Computed values

aluminum nitride (AlN), substitutional Re on the Al site (Re_{Al}), charge -1, spin 5/2, about C3v symmetry, nucleus: Al with 4 N at 1.85 to 1.90 Å, 3.02 Å from the atom with the most spin, mean of 9 alike / r2SCAN on HSE06 geometries / quadrupole coupling eQVzz/h of ²⁷Al: -3.68 MHz / net spin on the atom (in its Voronoi cell): 0.042 electrons